First-principles data

At the RPBE level, the (010) face of Th<sub>2</sub>Ru<sub>2</sub>Pb (Cmmm, #65) shows an E<sub>ads</sub>(N) from RPBE of -0.32 eV.